When CsCl-type CoHf (cell parameters taken from CoIn) is calculated with r2SCAN+SOC, the density of states within about 0.2 eV of the Fermi level is 0.413 states/eV per atom, the largest spin moment on one atom is 1.340 μB and the largest orbital moment on one atom, in size is 0.057 μB.